DFT results

When TaMo3 (space group I4/mmm) is calculated with r2SCAN+D3(BJ)-ATM+SOC, the electronic density of states near the Fermi level (within about 0.4 eV) is 0.471 states/eV per atom.